Computed values

amorphous InGaZnO4 of low density (4.75 g/cm³), O atom (bonded to 2 Ga and 1 Zn; 2.87 Å from the defect) at an O vacancy holding one H (charge -1; as H on metal; the missing O was bonded to 2 In and 1 Ga; nearest metals Ga at 1.6 Å, In at 2.3 Å, Ga at 3.3 Å, In at 3.6 Å and In at 3.7 Å) | r²SCAN (remark: such values missed their lab check; a learned potential made the glass; metals trap two of the electrons, and in HSE06 such forms are almost never as stable as charge +1) | ¹⁷O quadrupole coupling constant (C_Q): 5.30 MHz | asymmetry parameter η of the electric field gradient tensor: 0.58